Computed values

Sr5Sn2 (C2/c, no. 15) | r²SCAN | closest atom–atom distance 3.343 Å